{"compound": "amorphous SiOCN with 11% H and one added Li atom", "system": "defect charge 0, ensemble average over cells", "method": "r2SCAN meta-GGA", "remark": "the glass is a bond-switching model; charge or spin leaves the guest in some cells", "Li Bader charge, initial configuration of migration [e]": 0.91, "M_tot (initial state of migration) [Bohr magnetons]": 1, "distance from Li to its nearest atom at the start of migration [Å]": 1.88, "E_strain of the glass (initial state of migration) [eV]": 3.37}
{"compound": "H-Si(110) surface with each top Si atom singly terminated", "system": "etch step (*Si)(*SiH)SiF2 + HCl(g) → (*Si)SiClF2 + *SiH2 (HCl breaking the Si-Si chain bond; once the site has reacted with 1 HF), simulation box with 1.25 nm² in-plane area", "method": "r2SCAN+rVV10", "remark": "its k-points omit Γ, so the gap may be too wide", "vacuum-aligned HOMO level of the starting slab [eV]": -5.50, "energy of the lowest unoccupied state of the initial slab, referenced to vacuum [eV]": -3.45}
{"compound": "hydroxylated m-ZrO2(-111) with 4.5 × 10¹⁴ bridging OH/cm²", "system": "reaction [C2H3O2]* + Ru(tmm)(CO)3 → [C2H3O2]Ru(tmm)(CO)2* + CO (Ru(tmm)(CO)3 = tricarbonyl(trimethylenemethane)ruthenium) at a full inhibitor layer of acetic acid (bound by AcOH + OH* → C2H3O2* + H2O; 4.5 per nm²), less one molecule per cell,, 10 Pa gas pressure, 1.33 nm² cell", "method": "transition-state theory on HSE06-D3(BJ)//r2SCAN+rVV10", "remark": "not checked against measurements; an unconfirmed saddle; with estimated vibrations", "log10 of the forward rate constant from the adsorbed state (s⁻¹) at 250 °C": -7.0}
{"compound": "Sn-alloyed anatase TiO2 with 1 Sn on the Ti sublattice per 8 formula units", "system": "film with 0% biaxial strain in the (101) plane, P-42m symmetry, ideal anatase crystal frame, single-domain state at constant strain and 0 K", "method": "GGA-PBEsol", "remark": "the same calculation in r2SCAN+rVV10 missed its lab check; r2SCAN+rVV10 missed a lab check of how strain shifts anatase's soft mode", "change in out-of-plane polarization from 0 to 1 MV/cm, for the softer sign of the field [μC/cm2]": 4.90, "electrostatic energy density stored at 1 MV/cm in the dielectrically softer direction along the film normal [J/cm³]": 2.43}
{"compound": "threefold-coordinated Si with two O and one Si neighbours and an unpaired dangling bond, near the SiO2/Si(110) interface", "system": "1.4 Å into the amorphous SiO2 from interface 1, total charge 0, reaction: Si• + HF → Si-F + H", "method": "RPBE", "remark": "one path at one site in one model; the released atom ends up bonded, not free; more than one step, with one saddle converged; not checked against measurements", "forward reaction barrier [eV]": 0.07, "reverse activation energy [eV]": 1.16}
{"compound": "bare Cu(111)", "system": "reaction Hf(NEtMe)4 → C12H31HfN4* + H* (by C-H scission; Hf(NEtMe)4 = tetrakis(ethylmethylamido)hafnium) at a full inhibitor layer of butylphosphonic acid (bound by BuPO3H2 → PC4H10O3* + ½ H2; 5.4 per nm²), 1.48 nm² cell", "method": "rev-vdW-DF2//r2SCAN+rVV10", "remark": "not checked against measurements; a surface atom is drawn up, over an unknown barrier; from a constrained structure, not a true saddle", "TS energy relative to separated reactants [eV]": 3.29, "transition-state energy relative to the adsorbed state [eV]": 3.82, "TS energy on the inhibited surface relative to that on the uninhibited surface, each at its best site [eV]": 4.05}
{"compound": "isolated neutral S–In atom pair", "system": "most stable electronic state found within the spin-unrestricted approach", "method": "scalar-relativistic r2SCAN", "S² expectation value at an internuclear distance of 1.3 Å": 0.76, "S² expectation value at an internuclear distance of 1.4 Å": 0.76, "S² expectation value at an internuclear distance of 1.5 Å": 0.76, "S² expectation value at an internuclear distance of 1.6 Å": 0.76, "S² expectation value at an internuclear distance of 1.8 Å": 0.76, "S² expectation value at an internuclear distance of 2 Å": 0.76}
{"compound": "amorphous multicomponent oxide with In, Ga and Zn cations in a mole ratio of 10:1:1", "system": "O atom (bonded to 2 In and 1 Ga at 1.83 to 2.10 Å), undefected host, quenched structure no. 1", "method": "HSE06 on r2SCAN geometries", "remark": "such values missed their lab check; a learned potential made the glass", "electric quadrupole coupling constant C_Q of the O-17 nucleus [MHz]": 5.04}
{"compound": "Si-terminated C54 TiSi2(010) under a thin melt-quenched SiO2 layer", "system": "layer of 39 atoms per nm², mean of 2 samples, cut with its top layer 0.72 Å above the next (Ti) layer, 163 Å² surface cell, with a the shortest axis and c the longest", "method": "PBEsol + Boltzmann transport", "remark": "the same calculation in r2SCAN missed its lab check on pure metals; a learned potential made the layer; the bare face reconstructs in this cell", "surface diffuseness 1 − p (0 = fully specular)": 0.785, "surface-scattering contribution to the resistivity–thickness product per surface, thick-film limit, averaged over current directions [μΩ cm nm]": 15.21, "thickness-normalised excess resistivity Δρ·d for one surface of a thick film, current in the [100] direction [μΩ cm nm]": 14.90, "thickness-normalised excess resistivity Δρ·d for one surface of a thick film, current in the [001] direction [μΩ cm nm]": 15.53}
{"compound": "amorphous Al2O3 with 7.2 OH per nm²", "system": "reaction O-H* + MoO2Br2 → O-MoO2Br* + HBr at a full inhibitor layer of acetylacetone (enol) (bound by Hacac + OH* → C5H7O2* + H2O; 3.6 per nm²), less one molecule per cell,, 1.11 nm² cell", "method": "r2SCAN+rVV10", "remark": "an unconfirmed saddle; one patch of a glass that a learned potential made; the slab has a lower form", "transition-state H–Br distance (reacting atoms) [Å]": 1.83, "transition-state Mo–O distance (reacting atoms) [Å]": 1.90, "transition-state O–H distance (reacting atoms) [Å]": 1.07, "transition-state Mo–Br distance (reacting atoms) [Å]": 3.43}
{"compound": "the gas-phase reaction MoO2Br2 + Si(OH)2(OSiH3)2 → MoO(OSi(OH)(OSiH3)2)(OH)Br2", "system": "second reactant: a molecular model of a geminal silanol; surface modeled: silica", "method": "ωB97M-V//ωB97X-D3(BJ)", "remark": "not checked against measurements", "enthalpy of activation at 298 K (singlet pathway, from separated reactants) [kJ/mol]": 60.8}
{"compound": "Si4O5N2 in non-crystalline form", "system": "one CO molecule, at the migration bottleneck of one glass model, inside a ring with 7 Si, 3 N and 4 O members, centred 2.12 Å from the nearest atom before gas insertion, tightest contact 2.42 Å from guest C to host O", "method": "r2SCAN+rVV10", "remark": "a learned potential made the glass; for the intact gas, which may also react with the glass", "jump length across the barrier [Å]": 7.1, "largest net host-atom displacement for the hop across the barrier [Å]": 0.1, "ETS − E(shallower site) for that single hop at coarser settings [eV]": 1.50, "hopping barrier for that one jump from its deeper minimum, using coarser settings [eV]": 2.14}
{"compound": "single hydrogen atom at an oxygen vacancy site in amorphous In-Ga-Zn oxide, cation ratio In:Ga:Zn = 2:1:2", "system": "H attached to both Ga (1.66 Å) and Zn (1.72 Å), 2.72 Å from the closest O, charge state q = +1", "method": "r2SCAN meta-GGA", "remark": "a learned potential made the glass; this method's wavenumbers just missed their lab check", "highest H vibrational frequency in the harmonic approximation [cm^-1]": 1680, "Bader charge on H [e]": -0.46}
{"compound": "isolated neutral Li–Si atom pair", "system": "in the lowest electronic state located", "method": "scalar-relativistic r2SCAN", "energy difference ΔE between the second-lowest and lowest electronic configurations found at a separation of 0.35 Å [eV]": 0.53, "energy difference ΔE between the second-lowest and lowest electronic configurations found at a separation of 0.4 Å [eV]": 0.10, "energy difference ΔE between the second-lowest and lowest electronic configurations found at a separation of 0.45 Å [eV]": 0.20, "energy difference ΔE between the second-lowest and lowest electronic configurations found at a separation of 0.5 Å [eV]": 0.42, "energy difference ΔE between the second-lowest and lowest electronic configurations found at a separation of 0.6 Å [eV]": 0.88, "energy difference ΔE between the second-lowest and lowest electronic configurations found at a separation of 1.2 Å [eV]": 0.88}
{"compound": "beta-Ga2O3", "system": "O-site As (AsO), O site (CN = 3, incl. 2 Ga_tet), net charge -1, relaxed geometry with off-site As", "method": "GGA-PBEsol", "on-site force constant of As along the softest direction [eV/Å²]": 11.8, "on-site IFC of As (intermediate axis) [eV/Å²]": 17.6, "largest eigenvalue of the on-site force-constant matrix of As [eV/Å²]": 24.3}
{"compound": "Si(001)/Si4O5N2 system", "system": "Si dangling bond (backed by three Si, a model of the Pb1 centre) with added H near the interface, 1.1 Å from interface 2 on the Si side", "method": "r2SCAN meta-GGA", "remark": "one site in one model; a lower structure may be missing; the same calculation in HSE06 missed its lab check", "binding energy Eb (> 0 if bound) with respect to the H interstitial 5.5 Å deep in Si, for EF at the Si VBM [eV]": 1.92, "energy gained on trapping H from an interstitial site 5.5 Å deep in the Si with EF at Si midgap [eV]": 2.30, "energy released on capture of an interstitial H atom from 5.5 Å inside the Si (EC − EF = 0 in Si) [eV]": 2.37}
{"compound": "Ge-doped t-ZrO2 (P42/nmc, 6.25% Ge on cation sites)", "system": "in-plane cell vectors of the polar phase's (001) plane scaled by -1% biaxial strain, own orientation of lowest energy, one special quasi-random Zr30Ge2O64 cell", "method": "GGA-PBEsol", "remark": "not checked against measurements", "one third of the trace of the optical dielectric tensor": 5.50}
{"compound": "gaseous Hf(MeCp)2", "system": "name: bis(methylcyclopentadienyl)hafnium", "method": "ωB97M-V without VV10//ωB97X-D3(BJ)", "remark": "a ground state's spin is unsure", "dipole moment μ [D]": 0.57}
{"compound": "clean W(110) single-crystal surface", "system": "ordered monolayer of the carboxylic acid C3H6O2 (R-COOH → RCOO* + ½ H2, R = ethyl), Γ = 4.72 molecules nm⁻², 1/cell", "method": "optB88-vdW on rev-vdW-DF2 geometries", "remark": "not checked against measurements; noisy by about 0.05 eV", "surface work function prior to functionalisation [eV]": 5.07}
{"compound": "the gas-phase reaction NbHCl4 → NbCl3 + HCl", "method": "r2SCAN-D4//ωB97M-V", "remark": "not checked against measurements; the products need a change of spin", "one-step enthalpy of the transition state relative to the reactants at 298 K [kJ/mol]": 186.5}
{"compound": "Ga in place of one Mo atom 2.3 Å below the stepped Mo(321) surface", "method": "RPBE on rescaled rev-vdW-DF2 geometries", "remark": "the same calculation in rev-vdW-DF2 missed its lab check on pure metals", "energy change on replacing one molybdenum atom with gallium drawn from gaseous GaH3 less 3/2 H2, the removed atom going to solid molybdenum [eV]": -1.04, "energy change on moving the impurity to this site from an equivalent site 4.0 Å below the surface [eV]": 0.12}
{"compound": "SiHI adsorbed on Si-terminated C49-TiSi2(021) (axes a < c < b)", "method": "rev-vdW-DF2", "shortest adsorbate-surface Si-Si bond length [Å]": 2.39, "Si–H bond length in the adsorbate [Å]": 1.50, "Si–I bond length in the adsorbate [Å]": 2.52}
{"compound": "free-standing (-111) slab of monoclinic (P21/c) HfO2 with 5 cation layers", "system": "O → 2 F substitution, 2 per 44 Å² on each side", "method": "r2SCAN+rVV10", "remark": "not checked against measurements", "effective co-ordination number of cation layer 1, counting inwards from each face and averaging the two": 6.7, "effective co-ordination number of cation layer 2, counting inwards from each face and averaging the two": 6.7, "effective co-ordination number of cation layer 3, counting inwards from each face and averaging the two": 6.8}
{"compound": "Ir", "space_group": "#225", "system": "Cu diffusion via vacancies, substituting for Ir, as a complex with a vacant Ir site", "method": "RPBE on r2SCAN geometries", "remark": "not checked against measurements", "migration barrier in all three dimensions [eV]": 2.19, "energy of the highest solute–vacancy exchange transition state above the lowest-energy solute–vacancy pair [eV]": 0.78, "solute–vacancy binding energy (positive = attractive) [eV]": -0.03}